crystal; symmetry; case; theory; result
C₁₆H₂₈CuN₂O₂; C2/c; -; mBEEF; largest local magnetic moment (spin contribution) 0.627 Bohr magnetons
CrSbF₆; R-3; -; PBEsol+U; largest local magnetic moment (spin contribution) 2.821 Bohr magnetons
RhCoNaF₆; P312; -; HSE; "largest local magnetic moment (spin contribution) 2.636 Bohr magnetons; median energy of optical excitations 11.60 eV"
Na6CrS4; P63mc; spins ferromagnetic; HSE; largest local magnetic moment (spin contribution) 3.535 Bohr magnetons
C₈H₁₂Cl₄N₄O₂V₂; P-1; at p = 2 GPa; r2SCAN+rVV10; largest local magnetic moment (spin contribution) 0.729 Bohr magnetons
CaFeOTe; P21/m; +2% biaxial strain in the (001) plane; HSE; largest local magnetic moment (spin contribution) 3.539 Bohr magnetons
VNiCo₄S₈; R3m; -; r²SCAN; largest local magnetic moment (spin contribution) 2.127 Bohr magnetons
CoRbO₆Br; P312; in the RbCoO₆I lattice; r²SCAN; largest local magnetic moment (spin contribution) 0.666 Bohr magnetons